{"formula": "hexagonal Mg2Ni3In3", "sg": "#193", "case": "Ge at the In position, substitution level 1/12", "xc": "mBEEF", "density of states within about 0.4 eV of the Fermi level [states/eV per atom]": 0.361}
{"formula": "tetragonal NbRh2Cu", "sg": "#123", "case": "neutral vacant Cu site, calculated in a cell of 32 atoms", "xc": "GAM", "density of states within about 0.4 eV of the Fermi level [states/eV per atom]": 0.309}
{"formula": "cubic ordered Cd0.25Zn0.75O", "sg": "#215", "case": "N at the O position, substitution level 1/16", "xc": "GGA-PBEsol", "net spin moment of the cell [μB]": 1, "largest spin moment on one atom [μB]": 0.319}
{"formula": "tetragonal Zn2SiO4", "sg": "#122", "case": "Pt at the Zn position, substitution level 1/8", "xc": "r²SCAN", "calculated widest gap near the Fermi level [eV]": 1.271, "calculated gap between filled and empty levels [eV]": 1.271, "measured": "undoped Zn2SiO4 (willemite, R-3): band gap 5.4 eV"}
{"formula": "NbW2", "sg": "P-3m1", "case": "(10-10) surface, 7.8 Å film", "xc": "HSE06", "calculated band gap [eV]": 0.0}
{"formula": "tetragonal Hf4CoZn", "sg": "#123", "xc": "HSE06", "volume [Å³ per atom]": 19}
{"formula": "CaPd4Sn2", "sg": "I4/mcm", "case": "Cu substituting for Pd, 1 in 16", "xc": "HSE06", "density of states within about 0.4 eV of the Fermi level [states/eV per atom]": 0.314}
{"formula": "Ag2In3Bi", "sg": "Fmm2", "case": "(110) surface, 9.9 Å film", "xc": "vdW-DF3-opt1", "work function [eV]": 4.2}
{"formula": "rhombohedral InAsF6", "sg": "#148", "case": "(11-20) surface, thickness t = 7.6 Å", "xc": "r2SCAN+SOC", "calculated band gap [eV]": 4.3}
{"formula": "monoclinic MgAl6HfN8", "sg": "#12", "xc": "r²SCAN", "lattice constant a [Å]": 19.22, "lattice constant b [Å]": 2.943, "lattice constant c [Å]": 5.057}
{"formula": "La2RhAl4Ge2", "sg": "C2/m", "case": "neutral Ge vacancy, 36-atom cell", "xc": "r²SCAN", "mean outward shift of the defect site's first shell of neighbours [Å]": 0.009, "largest shift of a host atom [Å]": 0.079}
{"formula": "tetragonal IrCoGe4", "sg": "#123", "case": "(101) surface, thickness t = 13.3 Å", "xc": "BLYP", "remark": "doubtful: it includes the strain energy of another functional's geometry", "surface energy [J/m²]": 0.4}
{"formula": "hexagonal Ag3CuIn3", "sg": "#194", "case": "(0001) surface, thickness t = 11.2 Å", "xc": "HSEsol", "calculated band gap [eV]": 0.0}
{"formula": "rhombohedral YAu4Zn3", "sg": "#166", "case": "(10-10) surface, thickness t = 5.1 Å", "xc": "HSE06", "remark": "doubtful: it includes the strain energy of another functional's geometry", "surface energy [J/m²]": 0.9}
{"formula": "tetragonal Fr2NbSeBr5", "sg": "#107", "case": "(100) surface, thickness t = 7.6 Å", "xc": "HSE12", "ionization energy [eV]": 7.0}
{"formula": "hexagonal LaNi2Ga", "sg": "#194", "xc": "GGA-PBEsol", "volume [Å³ per atom]": 18}